Computed values

When LuScAu2O6 [P2/m] (+4.5% biaxial strain in the (100) plane) is calculated with r2SCAN+SOC, the calculated band gap is 0.19 eV.
We ran HSE12s on Hf3MoRu2 [#123] and found that its calculated band gap is 0.00 eV.
We ran HSE12 on RhCu7 [#123] and found that its calculated band gap is 0.00 eV.
We ran WC on NbMo2W [#123] and found that its calculated band gap is 0.00 eV.